{"compound": "ZrCoH₃ (zirconium cobalt hydride)", "space_group": "No. 63", "system": "(100) slab, thickness t = 3.5 Å", "method": "DFT (PBEsol)", "work function φ [eV]": 3.67}